DFT results

trigonal BaSr2Fe2SnO9 [P-3m1] / MACE-MPA-0 (machine-learned potential) (remark: doubtful: the cell and its end members may not have kept one structure) / excess enthalpy over a mechanical mixture of P-3m1 Sr3Fe2SnO9 and P-3m1 Ba3Fe2SnO9: 5.112 meV per atom